Computed values

When KTlPb2Cl6 [R3] (+3% biaxial strain in the (10-10) plane) is calculated with DFT (PBEsol), the V/N is 33 Å3/atom.

When MgCd2ZnTe4 [Pmm2] is calculated with PET-MAD-S 1.6 (machine-learned potential), the V/N is 33 Å3/atom.